{"formula": "trigonal CaMg5As4", "sg": "P-3m1", "case": "(10-10)-plane biaxial strain: -4.5%", "xc": "HSE", "calculated minimum direct energy gap [eV]": 1.963, "strain energy per atom [meV/atom]": 31.26, "average in-plane normal stress (+ tensile, − compressive) [GPa]": -5.340}
{"formula": "CaCd2Sb2", "sg": "P-3m1", "case": "at 6 GPa", "xc": "WC", "calculated minimum direct energy gap [eV]": 0.454}
{"formula": "tetragonal KLi2AsS4", "sg": "I-42m", "xc": "HSE", "calculated minimum direct energy gap [eV]": 3.041}
{"formula": "orthorhombic Ge2N2O", "sg": "Cmc21", "xc": "revPBE0", "calculated minimum direct energy gap [eV]": 5.370}
{"formula": "rhombohedral MgGe3S2Se2", "sg": "R-3m", "xc": "DFT-LDA", "calculated minimum direct energy gap [eV]": 0.379}
{"formula": "tetragonal RbNaMg2As2", "sg": "P4mm", "xc": "GGA-PBEsol", "calculated minimum direct energy gap [eV]": 0.842}
{"formula": "CuSiPS", "sg": "R3m", "case": "on the lattice of CuSiAsS", "xc": "HSE", "calculated minimum direct energy gap [eV]": 1.347}
{"formula": "tetragonal Ag5BrI4", "sg": "I4/mmm", "case": "(110)-plane biaxial strain: -1%", "xc": "AM05", "calculated minimum direct energy gap [eV]": 2.092}